First-principles data

When antifluorite dilithium telluride is calculated with RPBE, the hole mass (harmonic mean over directions) is 0.495 m_e.
We ran DFT (LDA) on MgZn3S4 (Pmm2) (+3% biaxial strain in the (001) plane) and found that its hole mass (harmonic mean over directions) is 0.434 m_e, its energy relative to the unstrained cell is 8.229 meV/atom and its mean in-plane stress, positive in tension is 2.156 GPa.
When norsethite BaMgC2O6 (R-3c) (pressure: 4 GPa) is calculated with DFT-PBE, the hole mass (harmonic mean over directions) is 2.923 m_e.
We ran DFT-PBEsol on orthorhombic bismuth scandium oxide (BiScO3) (Pnma) (uniaxial strain ∥ [100]: +3%) (remark: doubtful) and found that its hole mass (harmonic mean over directions) is 0.999 m_e.
We ran MS2 on monoclinic Mg2GeTiO6 (Cc) and found that its hole mass (harmonic mean over directions) is 3.868 m_e.
We ran GLLB-SC on SnGe3Se4 (Pm) (+3% biaxial strain in the (001) plane) and found that its hole mass (harmonic mean over directions) is 0.574 m_e.
When MgCdS2 (R-3m) (+0.75% biaxial strain in the (0001) plane) is calculated with DFT-PBEsol (remark: doubtful), the hole mass (harmonic mean over directions) is 0.677 m_e.
When rhombohedral AlVC2 (R3m) is calculated with DFT-PBEsol, the hole mass (harmonic mean over directions) is 1.312 m_e.
When a two-dimensional structure of tin(IV) oxide (SnO2) (uniaxially strained in-plane by +1%, normal to a shortest lattice vector) is calculated with rSCAN (remark: doubtful), the hole mass (harmonic mean over directions) is 3.528 m_e.
When rhombohedral GaInO3 (R3c) is calculated with mBJ (remark: doubtful), the hole mass (harmonic mean over directions) is 1.899 m_e.
When a two-dimensional structure of ScGe2SbS5 is calculated with LAK, the hole mass (harmonic mean over directions) is 0.537 m_e.
We ran DFT (LDA) on trigonal GeBi3SbTe7 (P3m1) (pressure: 4 GPa) (remark: doubtful: the gap is so narrow that the bands may be inverted) and found that its hole mass (harmonic mean over directions) is 0.023 m_e.
When orthorhombic ZrGeSi2O8 (Cmm2) is calculated with AM05, the hole mass (harmonic mean over directions) is 1.736 m_e.
We ran DFT-PBEsol on CaSc2HfO6 (P4/mmm) (remark: doubtful) and found that its hole mass (harmonic mean over directions) is 0.971 m_e.
When trigonal Ge2As2Te5 (P-3m1) (-1.2% equibiaxial strain in (0001)) is calculated with r2SCAN+rVV10, the hole mass (harmonic mean over directions) is 0.110 m_e.
When orthorhombic Pb2SrTi3O9 (Amm2) is calculated with PBEsol+U, the hole mass (harmonic mean over directions) is 0.728 m_e.